Simulation summary

NNb2Zn (space group P63/mmc); PBEsol; calculated density 7.91 g cm⁻³; DOS(EF) 0.53 per eV per atom